First-principles data

| Crystal | Space group | Case | Functional | Remark | Q (V_Si mechanism, equilibrium, Ni-rich, from the most stable site) [eV] | Si-rich equilibrium activation enthalpy of diffusion via V_Si, with its most stable site as the zero of energy [eV] |
|---|---|---|---|---|---|---|
| nickel disilicide (NiSi2) | Fm-3m, cubic | solute Al atoms, chemical-potential range limited by precipitation of the pure elements or by vacancies forming spontaneously, without other compounds as competing phases | RPBE on r2SCAN geometries | the same calculation in r2SCAN missed its lab check; this route is in doubt | 1.43 | 1.90 |